* the reaction cyclo[C(CHCH2)CHCHCHCH]* → cyclo[C(CHCH)CHCHCHCH]* + H* on Ru(10-11): rev-vdW-DF2 breaking C-H bond distance at the TS 1.63 Å, magnitude of the imaginary frequency at the transition state in the rigid-slab approximation 807 1/cm, net charge on the adsorbate at the saddle point (Bader partitioning) -0.77 e, ZPE difference between transition state and initial state -0.13 eV